Computed values

DFT (r2SCAN) run on N vacancy close to the Si3N4/GaN interface for the two polar orientations of GaN, depth 2.2 Å in a-Si3N4 from interface 2 with the N face (000-1) of GaN, site with 3 Si neighbours (remark: one site in one model; the glass itself may hold the carrier; a nearby site is lower; a lower state of another sort isn't counted; its rebonding leaves an atom further out short of a bond; not converged with the cell's size; the same calculation in HSE06 missed its lab check) finished: ε(+3/+1) − E_VBM, GaN = 0.86 eV
r2SCAN molecular dynamics run on hydrogen-terminated Si0.5Ge0.5 (100)-(2×1) with singly capped dimer atoms, modified by adding 4.9 × 10¹⁴ cm⁻² of HCl, recoil ejection of Cl from the surface, kick along the outward normal to the Cl atom, which has 1 Cl-Si bond to the surface and is outermost, 1.22 nm² cell at 0 K, one trajectory after a recoil of 4.294 eV, the departing fragment being the kicked atoms with any ligands that hung on them, less any that have broken away finished: restoring force on the departing fragment at 10.64 fs = 2.02 eV/Å, restoring force on the departing fragment at 23.37 fs = 2.51 eV/Å, restoring force on the departing fragment at 38.77 fs = 2.66 eV/Å, restoring force on the departing fragment at 80.57 fs = -1.61 eV/Å, restoring force on the departing fragment at 131.17 fs = 1.22 eV/Å
harmonic transition-state theory on optB88-vdW//rev-vdW-DF2 run on decomposition of adsorbed Ru(CH3CH(CH2)CH3)Cl3 to adsorbed RuCl3 and CH3CH(CH2)CH3 species on the Al/Ru-terminated (110) surface of RuAl (remark: the same calculation in rev-vdW-DF2 missed its lab check on barriers) finished: log10 k_fwd (s⁻¹) at 200 °C = 6.1, log10 k_fwd (s⁻¹) at 300 °C = 7.5, log10 k_fwd (s⁻¹) at 400 °C = 8.5, log10 of the reverse rate constant in s⁻¹ at 300 °C, per site at unit coverages = 11.1
hybrid DFT (HSE06) run on HfZrO4 (space group P2_1), point defect Au(Hf), chemically ordered alloy finished: zero-phonon line (ZPL) for hole capture at q = -2 = 2.98 eV, relaxation energy for hole capture in charge state -2 = 1.21 eV, average phonon energy for hole capture in charge state -2 = 63 meV, lower bound on the HR factor for hole capture at charge -2 = 19.3, classical barrier height E_b for nonradiative h⁺ capture at q = -2 = 0.64 eV, emission peak energy for radiative hole capture in charge state -2 = 1.77 eV
BEEF-vdW on rev-vdW-DF2 geometries run on bare Ru(0001), ordered monolayer of the alkyne C12H5F17 (R-C≡CH → RCC* + ½ H2, R = 1H,1H,2H,2H-perfluorodecyl) (remark: this kind of calculation missed its lab check) finished: most stable coverage by energy per molecule (among 2.27, 2.65 and 3.17) = 3.17 molecules/nm²
harmonic transition-state theory on r2SCAN+rVV10//rev-vdW-DF2 run on the reaction Ir(CH2CHCHCH2)* → Ir* + CH2CHCHCH2* on Ir(100) (remark: the same calculation in rev-vdW-DF2 missed its lab check on barriers) finished: log10 k_fwd (s⁻¹) at 200 °C = 2.4, log10 k_fwd (s⁻¹) at 300 °C = 4.2, log10 k_fwd (s⁻¹) at 400 °C = 5.5, log10 of the reverse rate constant in s⁻¹ at 300 °C, per site at unit coverages = 4.0
hybrid DFT (HSE06) run on near-interfacial V_Ge center in a GeO2-on-Ge(001) stack, 0.9 Å into the Ge from interface 1, at a site bonded to 2 Ge + 2 O (remark: one site in one model; one charge is only metastable; the defect moves or rebonds away from this site; includes a wider rearrangement of the stack; not converged with the cell's size; this method missed its lab check; includes rebonding) finished: vertical trap level E_T − E_V(Ge) for charge -4 → -3 = 0.69 eV, 1D configuration coordinate offset ΔQ, charge states -3/-4 = 13.1 amu^½ Å
rev-vdW-DF2 run on W adatom on freestanding monolayer 2H-WS2 under 4% biaxial tensile strain (remark: the adatom has sunk in, nearly as a split interstitial; the same atoms are lower as another defect; not checked against measurements) finished: uncharged-defect formation energy (μ_W from bulk bcc W) = 5.12 eV, formation energy at q = 0 under tungsten-rich conditions = 5.12 eV, formation energy at q = 0 under sulfur-rich conditions = 7.47 eV
optB88-vdW//rev-vdW-DF2 run on Ti(N(CH3)2)4* ⟶ Ti(N(CH3)2)3* + N(CH3)2* over Si/Ti-terminated Ti5Si3(0001) (remark: the same calculation in rev-vdW-DF2 missed its lab check; the program warned about an electronic state) finished: activation energy (E_a) relative to the adsorbed reactant state = 0.78 eV, transition-state energy relative to the gas-phase reactant = -2.60 eV
TASK on r2SCAN geometries run on α-Ga2O3:Ta (R-3c) with 1.56% of Ga replaced by Ta (6.5 × 10^20 cm^-3), neutral dopants repeated periodically, r2SCAN lattice constants of the undoped host, site symmetry 1, SOC neglected (remark: the same calculation in HSE06 missed its lab check; another form is close in energy, and other methods may prefer it; dopant states pin the Fermi level, so the carrier count is an estimate) finished: optical mass m_opt of the unperturbed host bands filled to the same electron concentration = 0.378 m_0, unscreened free-carrier plasma energy from rigid filling of the undoped host's conduction bands to the same electron concentration = 1.42 eV
ωB97M-V//r2SCAN+rVV10 run on CaF2 surface with (111) orientation, ligand transfer F* + HBr → Br* + HF, which hands Br to a top Ca atom (originally bonded to 7 F), periodic surface cell, 1.52 nm² in area (remark: not checked against measurements) finished: energy of the most strongly bound state found relative to the separated reactants = -0.86 eV, ΔE_reaction, most strongly bound state found to noninteracting products = 0.58 eV
r2SCAN+rVV10 run on ferroelectric o-phase (Pca21) Hf0.5Zr0.5O2 (001) layer between two grounded W (110) contacts, 8 cation planes thick, ordered alloy, bcc W strained to fit the film, single domain, polarization counted from cubic fluorite, with Si in place of all the outermost cations at its top interface (remark: not checked against measurements; an interface reacted; such voltages were far off in lab checks, mostly with the wrong sign) finished: built-in potential difference at zero D field (electron SBH, top minus bottom) = -0.15 V
rev-vdW-DF2 on r2SCAN+rVV10 geometries run on single Zr atom on free-standing ML 1H-MoSe2 with a pair of nearest-neighbour vacant Se columns (remark: the same calculation in r2SCAN+rVV10 missed its lab check) finished: penetration transition-state energy vs. free atom = -6.23 eV, transition-state energy for passing through the sheet, relative to an adatom on the pristine sheet = -3.65 eV
rev-vdW-DF2 run on reaction EtCpH* → (EtCp)* + H* on Al-terminated NiAl(100), EtCpH: 1-ethylcyclopentadiene (remark: this method missed its lab check) finished: activation energy (E_a) relative to the adsorbed reactant state = 1.00 eV, transition-state energy relative to the gas-phase reactant = -1.73 eV
binary-encounter-Bethe (BEB) theory on Hartree-Fock orbitals with an ωB97M-V threshold run on gaseous SnHEt, name: ethylhydridotin (remark: this method missed its lab check) finished: peak total electron-impact ionisation cross-section = 10.8 Å²
ωB97M-V/SMD//B3LYP-D4 run on Hf-N cleavage by aqueous OH⁻ etchant on surface-oxidized Hf nitride (surface cluster model Hf(OH)3-NHHf(OH)3), 1 M etchant, +3 explicit H2O, hydrolytic cleavage (remark: this method missed its lab check; the change with temperature is unreliable; the metal has fewer neighbors than in many solids, so may react far more easily than its film; the metal may hold too few waters; ωB97M-V's barriers on metals are below measured ones; forms with a further bridge, which can be much lower, were left out) finished: free energy of activation ΔG_act (80 °C, max. rise from reactants or any prior minimum) = 60.9 kJ mol⁻¹, base-10 logarithm of the per-bond Eyring rate in s⁻¹ at 80 °C and an etchant concentration of 1 mol L⁻¹ = 3.9
LC-ωPBE-D3(BJ)/SMD//B3LYP-D4 run on breaking of the boron–oxygen bond of B(OH)2–OSi(OH)3, a molecular model of borosilicate glass, by the F⁻ anion in water, explicit solvation by 2 further H2O, 1 mol dm⁻³ etchant, by an associative mechanism (remark: this method missed its lab check; the change with temperature is unreliable) finished: base-10 logarithm of the per-bond Eyring rate in s⁻¹ at 80 °C and an etchant concentration of 1 mol L⁻¹ = 1.1
DFT (r2SCAN) run on amorphous mixed oxide of indium, gallium and zinc in the atomic proportions 3:1:2, H atom (neighbours In at 1.79 Å (which has 4 O), Zn at 2.12 Å (4 O); nearest O at 2.37 and 2.58 Å) at an O vacancy with one H 2.7 Å away (charge 0; as H on metal; the missing O was bonded to 1 In, 1 Ga and 2 Zn; the metals nearest to the vacant site are Ga at 1.7 Å, In at 2.0 Å, Zn at 2.8 Å, Zn at 3.0 Å and Zn at 3.0 Å) (remark: not checked against measurements; a learned potential made the glass; it may ionize in a larger cell; this form is never the stable one in HSE06) finished: isotropic ¹H HFCC = 112 MHz, ¹H hyperfine coupling tensor principal component (smallest in magnitude) = 111 MHz, middle eigenvalue of the ¹H hyperfine matrix (ordered by magnitude) = 112 MHz, largest-magnitude eigenvalue of the ¹H hyperfine matrix = 113 MHz
DFT (r2SCAN) run on amorphous mixed oxide of indium, gallium and zinc in the atomic proportions 2:1:3, O atom (bonded to 3 In and 1 Ga; 3.82 Å from the defect) at interstitial H (charge -1; as H on metal; nearest metals In at 1.8 Å, Ga at 1.9 Å, Zn at 2.5 Å, Zn at 3.2 Å and In at 3.3 Å) (remark: such values missed their lab check; a learned potential made the glass; usually not the lowest form at this charge; includes a lasting rearrangement of the glass) finished: oxygen-17 quadrupolar coupling C_Q = 2.62 MHz, quadrupolar asymmetry = 0.86
r2SCAN ΔSCF on r2SCAN+rVV10 geometries run on hydroxylated monoclinic ZrO2(-111), with 4.5 bridging OH per nm², O atom (in C12H10Co2O6; bonded to C; one of 5 alike) of reacted dicobalt hexacarbonyl tert-butylacetylene (rearranged), coverage 0.75 per nm² (remark: its lab check passed, but had no case like this; other products may be lower; less sure, as electrons probably drifted into a level that the hole pulls down) finished: O 1s core ionization energy (relative to the vacuum level of the surface with no adsorbate, calibrated using one experimental peak) = 538.77 eV, O 1s binding energy shift relative to the substrate peak = 4.11 eV, final-state contribution to the O 1s core-level shift relative to the substrate peak = 0.74 eV
r2SCAN+rVV10 run on SiO2(101) (α-cristobalite, 4.9 single silanols/nm²), band of the C-C stretch of CH3 bonded to C (mixed with the rock of CH3 bonded to C; the higher in wavenumber of 2 such; 2 modes per cell) at the reacting site after the step O-SiMe3* + [AlMe2(OiPr)]2 → O-Al2Me3(OiPr)2* + SiMe4 (earlier: SiMe3(NMe2) binds at O-H and loses NMe2 as HNMe2), computational cell 1.6 nm² in area (remark: the product may have lower forms) finished: mean bond length ⟨r⟩ of the stretching bonds = 1.514 Å, Cartesian interatomic force constant along the bond = 19.0 eV/Å², fraction of the band's vibrational character from the assigned motion = 54 %
r2SCAN+rVV10 run on freestanding TiO2 thin film with (100) surfaces and 6 cation layers derived from the orthorhombic α-PbO2-type structure (Pbcn), Miller indices referred to a 4.5 × 5.5 × 4.9 Å cell, 1 H2O adsorbed per 27 Å² surface cell on each side (remark: not checked against measurements) finished: surface relaxation of the metal-layer spacing d_1,2 compared with the bulk crystal (first layer outermost, mean of both surfaces) = -0.1 %, surface relaxation of the metal-layer spacing d_2,3 compared with the bulk crystal (first layer outermost, mean of both surfaces) = -0.3 %, surface relaxation of the metal-layer spacing d_3,4 compared with the bulk crystal (first layer outermost, mean of both surfaces) = -0.1 %
hybrid DFT (HSE06) run on zinc-blende GaAs (space group F-43m), Cr on Ga's site, charge 0, spin 3/2, about C3v symmetry, nucleus: Ga with 4 As at 2.44 to 2.46 Å, 3.97 Å from the atom with the most spin, mean of 3 alike (remark: the isotropic part lacks core polarization) finished: ⁶⁹Ga isotropic hyperfine coupling = 15.5 MHz, b(⁶⁹Ga) (axial hf term, A∥ = a + 2b) = -0.39 MHz
binary-encounter-Bethe (BEB) theory on G0W0 levels//ωB97X-D3(BJ) run on gaseous NiCl2(OH2), name: aquadichloronickel (remark: not checked against measurements) finished: total electron ionization cross section at 100 eV = 12.1 Å², total electron ionization cross section at 200 eV = 10.2 Å², total electron ionization cross section at 500 eV = 6.44 Å², total electron ionization cross section at 1000 eV = 4.04 Å²